Computed values

m-HfO₂, pair made of an interstitial fluorine atom and a niobium atom occupying a hafnium lattice site, charge +1, spin 1/2, about C1 symmetry, nucleus: Hf with 7 O at 2.06 to 2.22 Å, 2.18 Å from the atom with the most spin / r²SCAN on HSE06 geometries / spin density integrated over the atom's Voronoi cell -0.014 electrons